First-principles data

crystal, symmetry, method, remark, result
As3 Ga1 In2, "I4̄m2, No. 119", r²SCAN+rVV10, -, elastic constant (C11) 114 GPa; elastic constant (C12) 27.0 GPa; elastic constant (C13) 49.6 GPa; elastic constant (C33) 95.1 GPa; elastic constant (C44) 43.0 GPa; elastic constant (C66) 22.0 GPa
NbV6Mo, Amm2, r²SCAN, -, magnetic moment 0.00 μB per atom
C2 N1 O3 Sc6, "C2/m, No. 12", r²SCAN, -, states at the Fermi level per eV per atom of its element (Sc 3d) 0.25; states at the Fermi level per eV per atom of its element (C 2p) 0.043; states at the Fermi level per eV per atom of its element (O 2p) 0.027; states at the Fermi level per eV per atom of its element (N 2p) 0.027
Cu1 In8 Mg2, "P4/mmm, No. 123", r²SCAN, -, absorption of a small sphere in water (400 to 700 nm) 4.5 μm²/μm³; absorption of a small sphere in water (700 to 1350 nm) 1.3 μm²/μm³
C₁₉H₁₃N₃, "P1̄, No. 2", r²SCAN+rVV10, -, calculated least direct gap 3.00 eV
K1 S6 Tl3 U2, "C2/m, No. 12", r²SCAN+rVV10, -, electron effective mass 30.00 electron masses
La4SnSbN, Cmcm, r²SCAN+rVV10, -, "electrons per atom (filled shells, La 5d) 1.9; band centre from the Fermi level (filled shells, La 5d) -2.19 eV; electrons per atom (filled shells, La 4f) 0.2; band centre from the Fermi level (filled shells, La 4f) -1.99 eV; electrons per atom (filled shells, Sn 5s) 1.4; band centre from the Fermi level (filled shells, Sn 5s) -7.00 eV"
As1 O1 Y1 Zn1, "R3̄m, No. 166", r²SCAN, -, mean Bader charge (Y) 2.12 e; mean Bader charge (Zn) 0.58 e; mean Bader charge (As) -1.24 e; mean Bader charge (O) -1.45 e
Ga1 P1 Zr2, "Cmcm, No. 63", r²SCAN, -, states at the Fermi level per eV per atom of its element (Zr 4d) 0.63; states at the Fermi level per eV per atom of its element (Ga 4s) 0.006; states at the Fermi level per eV per atom of its element (Ga 4p) 0.14; states at the Fermi level per eV per atom of its element (P 3p) 0.085
K2 O8 Pb1 Zr3, "R3m, No. 160", HSE06, -, calculated band gap 4.77 eV
F1 Ni1 O2, "P1̄, No. 2", r²SCAN+U+rVV10, -, energy above hull 151 meV/atom; density 3.98 g/cm³
Co1 Ir1 Ta1 Zn1, "F4̄3m, No. 216", r²SCAN, "metallic, and in good metals electrons carry most of the heat", bulk over shear modulus 2.75; longitudinal sound speed 4.83 km/s; transverse sound speed 2.39 km/s; mean sound speed 2.68 km/s; Debye temperature 331 K; minimum lattice thermal conductivity 0.92 W/(m K)
CmAs, Fm-3m, r²SCAN+rVV10, -, reflectance (450 nm) 34 %; reflectance (550 nm) 36 %; reflectance (633 nm) 36 %; reflectance (650 nm) 36 %
LuSb2O4I, P4/mmm, r²SCAN, -, calculated band gap 1.03 eV
Al3 Au1 Hf4, "Pmm2, No. 25", r²SCAN, -, interband ε2 (0.5 eV) 53; interband ε2 (0.75 eV) 37; interband ε2 (1 eV) 21; interband ε2 (1.25 eV) 17; interband ε2 (1.5 eV) 17; interband ε2 (2 eV) 16
B1 Pd1 Pt1, "Fdd2, No. 43", r²SCAN, -, absorption of a small sphere in water (400 to 700 nm) 17 μm²/μm³; absorption of a small sphere in water (700 to 1350 nm) 5.9 μm²/μm³